Calculated properties

[BEEF-vdW] MgZnSeS (space group Cc): enthalpy of mixing ΔH_mix from the I4̄2d end members MgZnSe₂ and MgZnS₂ = 5.493 meV atom⁻¹